DFT results

## Ca$_2$SF$_2$, (11$\bar{2}$0)-cut slab, approximately 10 Å thick, indexed in the ordered unit cell, with Pb on the outermost Ca sites
HSEsol results
electron affinity (EA): 2.46 eV

## Zr$_3$Se$_4$Te$_2$, isolated sheet
TASK results
electron affinity (EA): 4.67 eV

## Cs$_2$PtHgBr$_6$ (1 0 0) surface [I4/mmm, no. 139], thickness t = 3.9 Å
PBEsol results
electron affinity (EA): 4.08 eV

## FrRbMnF$_6$ (1 1 0) surface [F$\bar{4}$3m, no. 216], thickness t = 9.4 Å
r2SCAN results
electron affinity (EA): 4.30 eV

## SrHgO$_2$, (11$\bar{2}$0)-cut slab, around 12 angstroms thick, outermost mercury swapped out for cadmium
PBEsol results
electron affinity (EA): 2.42 eV

## Y$_2$GeCl$_2$, isolated sheet
LDA results
electron affinity (EA): 4.62 eV

## WMoSSe$_3$ [Pmc2$_1$, no. 26], isolated sheet, 3-layer slab
HSE06+D3 results
remark: doubtful
electron affinity (EA): 4.33 eV

## NaIn$_2$I$_3$ (0 0 1) surface [Immm, no. 71], thickness t = 7.2 Å
HSE06 results
electron affinity (EA): 3.23 eV

## Sr$_2$ScBiO$_6$ (0 1 0) surface [P2$_1$/c, no. 14], thickness t = 11.6 Å
SCAN+rVV10 results
electron affinity (EA): 4.51 eV

## CdSn$_3$Se$_4$ (10$\bar{1}$0) surface [R$\bar{3}$m, no. 166], thickness t = 6.0 Å
PBEsol results
electron affinity (EA): 4.68 eV

## MgTl$_2$SiSe$_4$ (1 0 0) surface [I$\bar{4}$2m, no. 121], thickness t = 4.0 Å
TASK results
electron affinity (EA): 4.17 eV

## CsHSe (1 0 0) surface [P2$_1$/m, no. 11], thickness t = 9.5 Å
LDA results
electron affinity (EA): 1.94 eV

## Ni$_2$PtF$_8$, (001)-cut slab, approximately 8 Å thick, indexed in the ordered unit cell, with Br on the outermost F sites
HISS results
electron affinity (EA): 4.43 eV

## Ba$_2$SiO$_2$S$_2$ (0 1 0) surface [P2$_1$/m, no. 11], thickness t = 15.1 Å
r2SCAN results
electron affinity (EA): 1.95 eV

## In$_2$Ga$_3$P$_4$As (0 1 0) surface [Cm, no. 8], thickness t = 8.0 Å
MS-PBEl results
electron affinity (EA): 3.80 eV

## CdNiF$_4$ (0 1 0) surface [Cmmm, no. 65], thickness t = 10.4 Å
vdW-DF2 results
electron affinity (EA): 6.07 eV

## LaYO$_2$Te (1 0 0) surface [I4mm, no. 107], thickness t = 4.0 Å
PBEsol results
electron affinity (EA): 1.92 eV

## Ca$_4$AuSnN$_2$ (1 1 0) surface [Amm2, no. 38], thickness t = 5.7 Å
r2SCAN+D3(BJ) results
electron affinity (EA): 2.41 eV

## SrYAuSe$_3$ (0 1 0) surface [P2$_1$/m, no. 11], thickness t = 8.2 Å
optB88-vdW results
electron affinity (EA): 3.94 eV

## Ba$_2$V$_2$O$_7$ (barium pyrovanadate) [C2/m, no. 12], (1 1 0) facet, thickness t = 18.5 Å
r2SCAN results
electron affinity (EA): 2.19 eV

## CsRbIn$_2$O$_2$ (0 1 0) surface [Cm, no. 8], thickness t = 3.6 Å
HSE06 results
remark: doubtful: the cells may differ in a second way, such as a distortion that only some of them made, so their differences needn't come from the stated change
electron affinity (EA): 1.19 eV

## VOF [P41212], (001) surface, 12.1 Å film
HSE06 results
electron affinity (EA): 3.08 eV

## CsTl2NbTe4 [I-42m], (100) surface, 20.5 Å film
optB88-vdW results
electron affinity (EA): 3.99 eV

## Mg$_2$SeTe (1 1 0) surface [P4/mmm, no. 123], thickness t = 8.6 Å
mBEEF results
electron affinity (EA): 3.95 eV

## CuTa2O6 [P-1], (001) surface, 17.8 Å film
r2SCAN+D3(BJ)-ATM results
remark: not the ground state
electron affinity (EA): 3.93 eV

## CsCaMnCl$_6$ (1 0 0) surface [C2, no. 5], thickness t = 6.9 Å
HSE06 results
electron affinity (EA): 5.74 eV

## Cu$_2$CdSiS$_2$Se$_2$ (1 1 0) surface [Fmm2, no. 42], thickness t = 8.3 Å
HISS results
electron affinity (EA): 5.06 eV

## SrCF [C2/m], (010) surface, 10.2 Å film
r2SCAN results
electron affinity (EA): 0.97 eV

## AlB$_3$P$_2$As$_2$ (11$\bar{2}$0) surface [P3m1, no. 156], thickness t = 6.7 Å
HSE06 results
electron affinity (EA): 4.04 eV

## Sr$_3$Bi$_2$ (tristrontium dibismuthide) [P$\bar{3}$m1, no. 164], (11$\bar{2}$0) facet, thickness t = 5.6 Å
r2SCAN results
electron affinity (EA): 2.66 eV

## Li$_6$S$_2$Se (1 0 1) surface [I4/mmm, no. 139], thickness t = 15.8 Å
vdW-DF results
electron affinity (EA): 1.44 eV

## β-potassium borohydride (1 0 0) surface, thickness t = 7.0 Å
r2SCAN results
electron affinity (EA): 0.72 eV